DFT results

Within DFT-HSE06, Mg4SiGe3N8 [P1, triclinic] (remark: doubtful: it includes the strain energy of another functional's geometry) is found to have an energy of mixing from MgGeN2 and MgSiN2 in the Pna21 structure of 3.542 meV/atom.